Calculated properties

With r²SCAN with independent particles and r²SCANh's gap, where absorption reaches 1 per μm, we obtain for the titanium zinc antimonide TiZnSb2 (I-42d) (gap: own, wavelength: 589, thickness: 500) (remark: by direct transitions alone, 0.37 eV above the indirect gap) a threshold energy hν for an absorption coefficient of 1 per micron of 1.47 eV.
With r²SCAN with independent particles and HSE06's gap, where absorption reaches 1 per μm, we obtain for NaCl-type cesium hydride a threshold energy hν for an absorption coefficient of 1 per micron of 3.27 eV.